DFT results

| Compound | Space group | System | Method | Remark | Result |
|---|---|---|---|---|---|
| MoO4Zr(110) | I41/amd, no. 141 | 7.0 Å thick film | r2SCAN | - | CBM depth below vacuum 2.73 eV |
| Ga4InTe7 | Pmn21, no. 31 | - | PBEsol | - | formation energy from the elements -0.21 eV atom⁻¹ |
| ordered In0.4Al0.6N | C2, no. 5 | V_N⁰ (next to 2 Al and 2 In), 30 atoms per supercell, pure elements as reference | LDA | doubtful: it includes the strain energy of another functional's geometry | E_form 4.25 eV |
| C3Sc2W2(001) | C2/m, no. 12 | 15.5 Å thick film | HSE06 | doubtful: it includes the strain energy of another functional's geometry | surface energy 2.41 J m⁻² |
| CoCuPt(110) | P4mm, no. 99 | 7.6 Å thick film | EAM (force field) | - | surface energy 2.34 J m⁻² |
| Cu2Sb3 | R-3c, no. 167 | - | SevenNet-0 (machine-learned potential) | - | volume per atom 21.8 Å³ per atom |
| Cl4In2RbTl | P2/m, no. 10 | - | RS-DDH | - | computed largest spacing between adjacent energy levels near the Fermi level 3.765 eV; computed E_LUMO − E_HOMO 3.765 eV |
| FeTi2(110) | I4/mmm, no. 139 | 12.5 Å thick film | rev-vdW-DF2 | doubtful: it includes the strain energy of another functional's geometry | surface energy 2.15 J m⁻² |
| AsHfRh(10-10) | P-62m, no. 189 | 5.7 Å thick film | r2SCAN+D3(BJ)-ATM | - | work function φ 3.82 eV |
| B2CrW | I41md, no. 109 | - | r2SCAN | - | crystallographic density Dx 11.42 g/cc; mean distance to the closest neighbouring atom 2.034 Å; mean interatomic distance between chromium and its 7 nearest neighbouring atoms 2.259 Å; mean interatomic distance between tungsten and its 7 nearest neighbouring atoms 2.289 Å |
| ordered Mg0.5Zn0.5O | - | slab model of the (001) surface, film thickness ~12 Å, {110}-oriented with respect to the parent cubic axes, Cu in place of the outermost Zn | r2SCAN+D3(BJ) | - | computed Eg 0.00 eV |
| Ag2CaF8Zn | C2/m, no. 12 | - | HSE03 | - | D(E) averaged from about 0.4 eV below to about 0.4 eV above EF 0.395 states/eV per atom |